DFT results

amorphous SiO2 film with Ru(0001) top and bottom electrodes and 1.1 × 10¹⁴ cm⁻² of extra oxygen, O atom (bonded to 1 Nb at 1.80 Å and 1 Ru at 2.05 Å with an angle of 98°; bonded to the added Nb; 2.1 Å into the amorphous SiO2 from the electrode's outer plane) at Nb on Si's site (2.5 Å into the amorphous SiO2 from the electrode's outer plane) in a stack
functional: LAK ΔSCF on r2SCAN geometries
remark: atoms' shifts narrowly missed their lab check; one small model of the interface; the shift's zero is unsure by a few tenths of an eV
O 1s BE shift (reference: mean peak position in defect-free amorphous SiO2, 3–5.5 Å from the metal): -2.36 eV

baddeleyite-type HfO2, Cu-Ca pair (Cu_i–Ca_Hf), charge -3, atom: O with 2 Hf at 2.05 to 2.06 Å, 1 Cu at 2.07 Å, 1 Ca at 2.28 Å and 1 O at 2.51 Å, 2.1 Å from the defect
functional: HSE06 ΔSCF on r2SCAN geometries
remark: such values missed their lab check
O 1s XPS chemical shift vs. the equivalent site in the defect-free crystal: -1.40 eV
ΔE_B(O 1s) relative to the perfect-crystal O site average: -1.66 eV